Within DFT-HSE06, Hf_Ti in tetragonal Mg1 Nb1 Ti2 (P4/mmm) (1 in 16) is found to have a density of states within about 0.4 eV of the Fermi energy of 0.948 states/eV per atom.

Cd_Ga in orthorhombic Ga1 Mg6 Zn1 (Amm2) (1 in 8) was studied in BEEF-vdW, where its density of states within about 0.4 eV of the Fermi energy equals 0.378 states/eV per atom.

Eu substituting for Sr in SrCu4Sn2 (I4/mcm) (1 in 4) was studied in DFT-HSE06, where its density of states within about 0.4 eV of the Fermi energy equals 0.239 states/eV per atom, its spin polarization P close to the Fermi level equals -0.36 %, its cell spin magnetic moment equals 7.002 Bohr magnetons and its largest local magnetic moment (spin contribution) equals 6.986 Bohr magnetons.

Neutral V_Sb in monoclinic La4 N2 Sb1 (P21/m) (28-atom cell) was studied in r2SCAN+SOC, where its density of states within about 0.4 eV of the Fermi energy equals 0.680 states/eV per atom.

Within LDA (VWN), cubic Fe1 Mg4 Nb4 Ni4 Ru3 (P-43m) is found to have a density of states within about 0.4 eV of the Fermi energy of 0.785 states/eV per atom.

Within SOGGA, cubic Al16 Rh7 Ti6 (Fm-3m) is found to have a density of states within about 0.4 eV of the Fermi energy of 0.573 states/eV per atom.

Within DFT-r2SCAN, a neutral C interstitial in Ir7Zn (Fm-3m) (32-atom cell) (remark: doubtful) is found to have a density of states within about 0.4 eV of the Fermi energy of 0.706 states/eV per atom.

Within DFT-PBEsol, neutral Rh_i in tetragonal Ag1 Rh2 Se4 (I41/amd) (28-atom cell) is found to have a density of states within about 0.4 eV of the Fermi energy of 0.372 states/eV per atom.

Zn2SbNi3O8 (R-3m) was studied in r2SCAN+rVV10 (remark: not the ground state), where its density of states within about 0.4 eV of the Fermi energy equals 0.191 states/eV per atom, its spin polarization P close to the Fermi level equals 95.25 % and its largest local magnetic moment (spin contribution) equals 1.447 Bohr magnetons.

Te_P (6-fold site) in triclinic In2 P1 Sb1 (P-1) (1 in 9) was studied in AM05, where its density of states within about 0.4 eV of the Fermi energy equals 0.342 states/eV per atom.

Within DFT-PBEsol, neutral Si_i in tetragonal Pd1 Si2 Zr2 (P4/mbm) (40-atom cell) is found to have a density of states within about 0.4 eV of the Fermi energy of 0.377 states/eV per atom.

Neutral Ga_i in tetragonal Bi1 Ga2 Sn2 (I4/mmm) (25-atom cell) was studied in DFT-r2SCAN, where its density of states within about 0.4 eV of the Fermi energy equals 0.442 states/eV per atom.

Neutral V_Ti (site 2 of 3) in hexagonal C4 Hf1 Si1 Ti6 (P-6m2) (48-atom cell) was studied in DFT-HSE06, where its density of states within about 0.4 eV of the Fermi energy equals 0.315 states/eV per atom.

Neutral V_Ca (12-fold site) in cubic Ca4 Ir1 (Pm-3m) (40-atom cell) was studied in r2SCAN+SOC, where its density of states within about 0.4 eV of the Fermi energy equals 0.604 states/eV per atom.

Within BEEF-vdW, Cd_Mg in tetragonal Ag5 Ca4 Mg1 (P4/mmm) (1 in 4) is found to have a density of states within about 0.4 eV of the Fermi energy of 0.559 states/eV per atom.

Within DFT-PBEsol, Zr4ZnGaC2 (P-6m2) is found to have a density of states within about 0.4 eV of the Fermi energy of 0.585 states/eV per atom.

A neutral As-on-Si antisite in TaVSi2As2 (P4mm) (24-atom cell) was studied in DFT-PBEsol, where its density of states within about 0.4 eV of the Fermi energy equals 0.316 states/eV per atom.

Within DFT (LDA), P_Te in tetragonal Cu2 Ni1 Te4 Zn1 (I-42m) (1 in 16) is found to have a density of states within about 0.4 eV of the Fermi energy of 0.706 states/eV per atom.

Within r2SCAN+D3(BJ), Sb substituting for S (site 1 of 6) in NbWMoS6 (P3m1) (1 in 24) is found to have a density of states within about 0.4 eV of the Fermi energy of 0.217 states/eV per atom.

Within TASK, W_Ti in tetragonal Al2 Ir2 Mn3 Ti1 (P-4m2) (1 in 4) (remark: doubtful) is found to have a density of states within about 0.4 eV of the Fermi energy of 0.566 states/eV per atom, a spin polarization P close to the Fermi level of -28.04 %, a cell spin magnetic moment of 43.98 Bohr magnetons and a largest local magnetic moment (spin contribution) of 3.797 Bohr magnetons.

Ca2AgZn5 (P21/m) was studied in HISS, where its density of states within about 0.4 eV of the Fermi energy equals 0.371 states/eV per atom.

Neutral v_Te (site 1 of 4) in trigonal Pt3 Te8 V1 (P-3m1) (36-atom cell) was studied in vdW-DF-cx, where its density of states within about 0.4 eV of the Fermi energy equals 0.503 states/eV per atom, its spin polarization P close to the Fermi level equals 35.96 %, its cell spin magnetic moment equals 6.097 Bohr magnetons and its largest local magnetic moment (spin contribution) equals 2.030 Bohr magnetons.

tetragonal As2 Pd7 Sb2 Zn1 (I4/mmm) was studied in DFT-r2SCAN, where its density of states within about 0.4 eV of the Fermi energy equals 0.426 states/eV per atom.

Ta_Zr (site 2 of 3) in tetragonal N7 Ti2 Zr5 (I4/mmm) (10% Ta) was studied in r2SCAN+SOC, where its density of states within about 0.4 eV of the Fermi energy equals 0.397 states/eV per atom.